[r2SCAN meta-GGA] MgTiRh2 (P4/mmm): elastic constant C11 = 296 GPa, elastic constant C12 = 120 GPa, elastic constant C13 = 94.5 GPa, elastic constant C33 = 243 GPa, elastic constant C44 = 73.5 GPa, elastic constant C66 = 87.9 GPa